Within rev-vdW-DF2, a freestanding sheet of 2H-niobium ditelluride (2 layers) is found to have a vacuum work function of 5.25 eV.
Within r²SCAN, the Ti$_{3}$WAl$_{2}$C$_{2}$(11$\bar{2}$0) surface [P3m1] (4.5 Å film) is found to have a vacuum work function of 3.79 eV.
Within HISS+SOC, the Ta$_{2}$Ru(110) surface [P4/mmm] (9.0 Å film) is found to have a vacuum work function of 4.67 eV.
the MgPtIn(100) surface [I4mm] (12.1 Å film) was studied in r²SCAN+SOC, where its vacuum work function equals 4.01 eV.
Within r²SCAN, a (001)-oriented slab of Au$_{6}$Ag$_{5}$In (about 12 Å thick ({110} on the underlying tetragonal axes)) is found to have a vacuum work function of 4.57 eV.
the FeRhS$_{4}$(010) surface [P2$_{1}$/c] (8.2 Å film) was studied in PBEsol, where its vacuum work function equals 4.86 eV.
A (110)-oriented slab of Ba$_{2}$Zn (about 12 Å thick, with Sr for the outermost Ba) was studied in PBEsol, where its vacuum work function equals 2.74 eV.
the Zr$_{5}$Zn(110) surface [P4/mmm] (8.9 Å film) was studied in SG4, where its vacuum work function equals 3.91 eV.
Within PBEsol, the Y$_{4}$BiTe$_{3}$(100) surface [I4/mmm] (12.2 Å film) is found to have a vacuum work function of 3.39 eV.
Within r²SCAN+SOC, the IrRh$_{3}$(111) surface [Pm$\bar{3}$m] (4.4 Å film) is found to have a vacuum work function of 5.29 eV.
Within PBEsol, the (110) surface of Rb2AcOsO6 [Fm-3m] (9.2 Å film) is found to have a vacuum work function of 3.57 eV.
Within r²SCAN, the (001) surface of PdAuCu3 [C2/c] (4.3 Å film) is found to have a vacuum work function of 5.07 eV.
the AuBi(110) surface [Fm$\bar{3}$m] (14.4 Å film) was studied in v2-sregTM, where its vacuum work function equals 4.43 eV.
the BaAuO$_{2}$(11$\bar{2}$0) surface [R$\bar{3}$m] (6.3 Å film) was studied in r²SCAN, where its vacuum work function equals 4.48 eV.
Within optB88-vdW, the Mo$_{2}$RuCu(110) surface [P4mm] (6.7 Å film) is found to have a vacuum work function of 4.86 eV.
A (101)-oriented slab of Mg$_{3}$RhAg$_{2}$ (about 9 Å thick (on the ordered crystal's own axes), with Au for the outermost Ag) was studied in r²SCAN, where its vacuum work function equals 3.94 eV.
Within r²SCAN, the Hf$_{2}$VC$_{3}$(10$\bar{1}$0) surface [P$\bar{3}$m1] (8.2 Å film) is found to have a vacuum work function of 3.30 eV.
Within r²SCAN+SOC, the Ti$_{2}$RhC(11$\bar{2}$0) surface [R$\bar{3}$m] (7.4 Å film) is found to have a vacuum work function of 3.50 eV.
Within r²SCAN, a (010) film of NbPd2 (about 10 Å thick) is found to have a vacuum work function of 4.38 eV.
the LaSc$_{2}$Rh$_{9}$(100) surface [C2/m] (4.2 Å film) was studied in HSE06, where its vacuum work function equals 4.24 eV.
the MnNi$_{5}$(010) surface [Cmmm] (5.2 Å film) was studied in HSE06 (remark: doubtful), where its vacuum work function equals 3.97 eV.
Within rVV10, a freestanding sheet of TiTe$_{5}$ [Cmcm] (1 layer) is found to have a vacuum work function of 4.63 eV.
Bromine at the selenium position in a sheet of SnZnSSe (25% Br) was studied in HSE06 (remark: doubtful: the run may have ended in a false, metastable or unconverged electronic or spin state), where its vacuum work function equals 5.06 eV.
Within r²SCAN+D3(BJ)-ATM+SOC, a freestanding sheet of Hf$_{2}$NbSnS$_{8}$ [P2/m] (2 layers) is found to have a vacuum work function of 5.60 eV.